Computed values

formula	space group	theory	near-Fermi-level density of states (DOS, window half-width ≈ 0.2 eV) [states/eV per atom]	spin polarization P close to the Fermi level [%]	maximum site-projected spin moment [Bohr magnetons]
NiCoPd2O4	C2/m	PBEsol	0.484	30.00	0.596